Computed values

We ran r²SCAN+rVV10 on a free-standing (101) film of 6 cation layers cut from tetragonal (P42/nmc) ZrO2 (indexed on a 3.6 × 3.6 × 5.2 Å cell, bare, doped with 1 Be for Zr and 1 O vacancy per 45 Å² cell, dopants in the second cation layer) (remark: this method missed its lab check; the doped film is only metastable; the doped film is only metastable with the dopants in the middle) and found that its Be segregation energy relative to the film centre, negative when favourable is -0.927 eV per Be.
When a free-standing (101) slab of tetragonal (P42/nmc) Hf0.5Zr0.5O2 with 6 cation layers (indexed on a 3.6 × 3.6 × 5.2 Å cell, Hf and Zr in alternate planes, bare, doped with 1 Be for Hf and 1 O vacancy per 45 Å² cell, dopants in the outermost cation layer) is calculated with r²SCAN+rVV10 (remark: this method missed its lab check; the doped film is only metastable; the doped film is only metastable with the dopants in the middle; includes a rearrangement of a face with the dopants in the middle), the Be segregation energy relative to the film centre, negative when favourable is -1.528 eV per Be.
We ran PBEsol on r²SCAN+rVV10 geometries on a freestanding anatase (I41/amd) TiO2 (101) slab with 6 cation layers (2×1 cell, bare, doped with 1 Be for Ti and 1 O vacancy per 39 Å² cell, dopants in the second cation layer) (remark: the same calculation in r2SCAN+rVV10 missed its lab check) and found that its Be segregation energy relative to the film centre, negative when favourable is -0.170 eV per Be.